When Mn3VO8 (Cmc21) is calculated with r2SCAN+U, the isochoric heat capacity (50 K) is 12 J/(mol K).
When MgCd4Te5 (I-4m2) is calculated with r2SCAN+rVV10, the isochoric heat capacity (50 K) is 125 J/(mol K), the isochoric heat capacity (100 K) is 195 J/(mol K), the isochoric heat capacity (200 K) is 233 J/(mol K), the isochoric heat capacity (298 K) is 242 J/(mol K), the isochoric heat capacity (600 K) is 247 J/(mol K) and the isochoric heat capacity (1000 K) is 249 J/(mol K).